* NH3 → NH2 + H (gas phase): B2GP-PLYP-D3(BJ)//ωB97X-D3(BJ) (remark: not checked against measurements) bond dissociation energy at 0 K 4.45 eV
* GeOF → GeO + F (gas phase): CCSD(T)//ωB97X-D3(BJ) (remark: not checked against measurements) bond dissociation energy at 0 K 2.47 eV
* gas-phase atomization of RuS to Ru + S: B2GP-PLYP-D3(BJ)//ωB97X-D3(BJ) (remark: not checked against measurements; an atom's spin-orbit lowering may be too small) bond dissociation energy at 0 K 4.08 eV
* the gas-phase dissociation BMe3(NCMe) → BMe3 + MeCN, NCMe: acetonitrile: B2GP-PLYP-D3(BJ)//ωB97X-D3(BJ) (remark: not checked against measurements) bond dissociation energy at 0 K 0.13 eV
* gas-phase dissociation GaCl2(NMe3) → GaCl2 + NMe3: ωB97M-V//ωB97X-D3(BJ) (remark: not checked against measurements) bond dissociation energy at 0 K 1.21 eV
* S(O)H2 → H2S + O (gas phase): r²SCAN-D4//ωB97X-D3(BJ) (remark: not checked against measurements) bond dissociation energy at 0 K 2.91 eV
* ZrF2(NH2) → ZrF(NH2) + F (gas phase): B2GP-PLYP-D3(BJ)//ωB97X-D3(BJ) (remark: not checked against measurements; a ground state's spin is unsure) bond dissociation energy at 0 K 7.04 eV
* MgF(NH2) → Mg(NH2) + F (gas phase): ωB97M-V//ωB97X-D3(BJ) (remark: not checked against measurements) bond dissociation energy at 0 K 6.13 eV
* the gas-phase dissociation GaH3(NCMe) → GaH3 + MeCN, NCMe: acetonitrile: PBE0-D3(BJ)//ωB97X-D3(BJ) (remark: not checked against measurements) bond dissociation energy at 0 K 0.60 eV
* reaction FeCl(CO)4(g) → FeCl(CO)3(g) + CO(g): ωB97M-V//ωB97X-D3(BJ) (remark: not checked against measurements; a ground state's spin is unsure) bond dissociation energy at 0 K 0.86 eV
* gas-phase dissociation EtCOMe → CH3CH2CO + CH3, parent molecule: 2-butanone: CCSD(T)//ωB97X-D3(BJ) (remark: not checked against measurements) bond dissociation energy at 0 K 3.56 eV
* SiH2F2 → SiH2F + F (gas phase): CCSD(T)//ωB97X-D3(BJ) (remark: not checked against measurements) bond dissociation energy at 0 K 6.86 eV
* the gas-phase dissociation GaF3(NHMe2) → GaF3 + HNMe2: B2GP-PLYP-D3(BJ)//ωB97X-D3(BJ) (remark: not checked against measurements) bond dissociation energy at 0 K 1.89 eV
* gas-phase dissociation NEtMe2 → CH2NMe2 + CH3, parent molecule: ethyldimethylamine: B2GP-PLYP-D3(BJ)//ωB97X-D3(BJ) (remark: not checked against measurements) bond dissociation energy at 0 K 3.29 eV
* NbF2Cl3 → NbF2Cl2 + Cl (gas phase): PBE0-D3(BJ)//ωB97X-D3(BJ) (remark: not checked against measurements) bond dissociation energy at 0 K 3.21 eV
* SbHBr2 → SbHBr + Br (gas phase): CCSD(T)//ωB97X-D3(BJ) (remark: not checked against measurements) bond dissociation energy at 0 K 2.68 eV